Calculations on Co2 Ir1 Ni4 Pt1 Si8 (Cm) with GFN1-xTB (tight binding) (remark: doubtful: it relaxed to a cell whose proportions differ from the given one's by over 8%) yield a G_Hill of 50.77 GPa, an aggregate Young's modulus Y (VRH) of 134.4 GPa, a max. Γ phonon freq. (computed cell) of 368.3 cm^-1 and an excess enthalpy over a mechanical mixture of Pm IrCoNi2Si4 and Pm PtCoNi2Si4 of -5.113 meV per atom.
With WC, we obtain for the Cu1 P1 Si1 Zr1 (100) surface (P4/nmm) (3.6 Å film) a specific surface energy of 1.9 J/m2.
With SevenNet-l3i5 (machine-learned potential), we obtain for Cr2 In1 (I4/mmm) a formation energy per atom of 0.2 eV atom⁻¹.
Calculations on chalcopyrite-type zinc germanium diphosphide with PBE (remark: doubtful) yield a ⟨ε∞⟩ of 12.19 and a long-wavelength index of refraction (isotropic average) of 3.492. In experiments on it, the electronic permittivity is 10.07 (chalcopyrite) and the refractive index is 3.1 (chalcopyrite, mid-infrared).